DFT results

crystal; symmetry; system; functional; remark; result
clean Si(001)-2×1, strained by −3.0% in its plane; -; "reaction SiH2Cl2(g) → SiH2Cl* + Cl* (dissociative adsorption; the two halves go to the two atoms of one dimer) at whichever two nearby dimer atoms give the lowest path (bare Si and bare Si), 2.22 nm² cell"; r²SCAN+rVV10; -; "zero-point correction to the activation barrier (from the adsorbed state) -0.01 eV; zero-point correction to the transition-state energy (relative to the separated reactants) 0.00 eV; zero-point correction to the adsorption energy before reaction 0.02 eV; zero-point correction to the reaction energy (from the separated reactants to the product) 0.02 eV"
aqueous reaction Si(NH2)3(NHSi(OH)3) + H3PO4 → Si(NH2)3(OP(O)(OH)2) + Si(OH)3(NH2); -; un-ionized molecules at 1 M in pure water, without explicit solvation; DLPNO-CCSD(T)/CBS//B3LYP-D4 plus ωB97M-V/SMD solvation; checked against only a few measurements; Gibbs energy of reaction at 25 °C -73.1 kJ/mol
CH3CH(CH2)NC(CH3)NCH(CH3)CH3 adsorbed on Al/Co-terminated CoAl(110); -; -; RPBE//rev-vdW-DF2; the same calculation in rev-vdW-DF2 missed its lab check; formation energy (against CH4(g), NH3(g) and H2(g)) 9.02 eV
bare Cu(111); -; RuO4 adsorbed, 0.88 nm² cell; rev-vdW-DF2//r²SCAN+rVV10; this method missed its lab check on desorption; molecular adsorption energy (negative if bound) -2.58 eV
loss of one H atom from adsorbed NH₃ to the Rh(111) surface, leaving NH₂* and H*, at a chlorine precoverage of 4.0 atoms per nm²; -; slab area 1.01 × 10⁻¹⁴ cm² per cell; optB88-vdW//rev-vdW-DF2; the same calculation in rev-vdW-DF2 missed its lab check on clean surfaces' barriers; "activation barrier from the adsorbed reactant 1.54 eV; reverse activation barrier from the separately adsorbed products 1.01 eV; energy of the transition state relative to the gas-phase reactant 0.36 eV; energy of the transition state less that on the clean surface, both relative to the gas 0.07 eV"
bare Ru(0001); -; "H2 adsorbed on a full inhibitor layer of acetic acid (bound by AcOH → C2H3O2* + ½ H2; 7.6 per nm²), 1.57 nm² cell"; r²SCAN+rVV10; includes a rearrangement of the surface; "change in the cell's dipole moment on adsorption (positive if its positive end points outward) 0.00 e Å; change in work function on adsorption 0.01 eV; zero-point correction to the adsorption energy 0.16 eV; harmonic entropy of adsorption (250 °C, 1 bar) -123 J/(mol K)"
a-HfO₂ (6.7 OH/nm²) after dissociative adsorption of MoCl₅ into MoCl₄* and Cl*; -; H2 adsorbed, 1.19 nm² of surface per supercell; r²SCAN+rVV10; "not checked against measurements; one patch of a glass that a learned potential made"; molecular adsorption energy (negative if bound) -0.06 eV
bare W(110); -; "reaction HfCpCl3 → Hf(C5H5)Cl2* + Cl* (HfCpCl3 = trichloro(cyclopentadienyl)hafnium) at a full inhibitor layer of butanethiol (bound by BuSH → C4H9* + S* + ½ H2; 2.7 per nm²), less one molecule per cell,, 1.48 nm² cell"; rev-vdW-DF2//r²SCAN+rVV10; not checked against measurements; "transition-state energy (relative to the separated reactants) -1.32 eV; activation barrier (from the adsorbed state) 0.31 eV; reaction energy (from the separated reactants to the adsorbed products) -1.70 eV"
Si₂N₂O; Cmc2₁; H at an interstitial site complexed with the O vacancy, charge state -1, C1 symmetry; PBEsol at r²SCAN's lattice; -; bond length H-Si (at the defect) 1.573 Å
corundum-type Ga₂O₃; -; C substituting for Ga, charge state +1, off-center C, free-carrier scattering neglected, defect concentration 1×10²⁰ cm⁻³, directionally averaged; r²SCAN + T-matrix and Boltzmann transport; this method missed its lab check on dopants that give free carriers; lattice thermal conductivity at 300 K (with only the defect's mass change) 15.8 W/(m K)
Al₂O₃; R-3c; (0001) face, corundum-type, slab thickness 17.3 Å, 1×1 cell, relaxed, cut across a 0.48 Å interlayer spacing, Al termination on both faces, for Al at a depth of 1.02 Å from the outermost atom; r²SCAN; -; "outward displacement from the bulk site -0.03 Å; lateral displacement from the bulk site 0.00 Å; Bader charge 2.51 e; shortest Al-O distance 1.802 Å"
unsupported 6-cation-layer slab model of the rutile (P42/mnm) TiO₂ (100) surface; -; cell: 2×2, cell area: 54 Å², HCl uptake: 3 per face per cell; one-shot HSE06 on r²SCAN+rVV10 orbitals and geometries; "not checked against measurements; sensitive to the arrangement of H; one-shot gaps come out too wide in this compound; the k-mesh can miss a band edge"; "electron affinity (face with the higher vacuum level) 5.03 eV; electron affinity (face with the lower vacuum level) 4.97 eV; calculated band gap (counting any surface states) 3.63 eV"